Computed values

SnZrCa2O6 (space group Pmm2, orthorhombic) was studied in revPBE, where its mean electron mass equals 0.41 electron masses.
Ni4SiGe3 (space group Pm, monoclinic) (under biaxial strain of +2% in the (001) plane, other dimensions fixed) was studied in PBEsol, where its density of states within about 0.2 eV of the Fermi level equals 0.296 states/eV per atom, its energy relative to the unstrained cell equals 11.38 meV/atom and its mean in-plane stress, positive in tension equals 6.887 GPa.